trigonal ordered AlP0.5As0.5 (space group P3m1, No. 156), (0001) biaxial strain, ε = +2%
functional: DFT (PBE)
lattice constant a: 4.043 Å
lattice constant c: 6.455 Å
density: 2.905 g/cm³
mean distance to the nearest neighbour: 2.430 Å
shortest distance from As to its first shell of neighbours: 2.481 Å
longest distance from As to its first shell of neighbours: 2.491 Å

cubic CuIn (space group Pm-3m, No. 221)
functional: PET-OMat-S (machine-learned potential)
elastic constant C11: 53.92 GPa
elastic constant C12: 74.48 GPa
elastic constant C44: -0.52 GPa